r2SCAN predicts that tetragonal lanthanum palladium antimonide LaPd2Sb2(100) (P4/nmm) (slab thickness = 4.6 Å) has a DOS near E_F (about ±0.2 eV) of 0.482 states/eV per atom.
PBEsol predicts that tetragonal titanium niobium oxide TiNbO4(100) (I-4m2) (slab thickness = 5.9 Å) has a DOS near E_F (about ±0.2 eV) of 0.377 states/eV per atom, a spin polarization ratio near the Fermi energy of 8.97 % and a largest on-site spin moment of 0.071 Bohr magnetons.
PBEsol gives the (111) surface of Pd (Fm-3m) (4.5 Å film) a DOS near E_F (about ±0.2 eV) of 2.333 states/eV per atom.
r2SCAN predicts that cubic beryllium aluminum boride BeAlB(110) (F-43m) (slab thickness = 8.7 Å) has a DOS near E_F (about ±0.2 eV) of 0.094 states/eV per atom.
PBEsol gives cubic ZrN(001) (slab thickness = 20.4 Å) a DOS near E_F (about ±0.2 eV) of 0.345 states/eV per atom.
PBEsol gives orthorhombic TiGeSi(010) (Fdd2) (slab thickness = 10.8 Å) a DOS near E_F (about ±0.2 eV) of 0.652 states/eV per atom.
r2SCAN gives B19 TiPd(110) (slab thickness = 9.6 Å) a DOS near E_F (about ±0.2 eV) of 1.086 states/eV per atom.
r2SCAN predicts that a (111) slab of Al (~12 Å thick) has a DOS near E_F (about ±0.2 eV) of 0.473 states/eV per atom.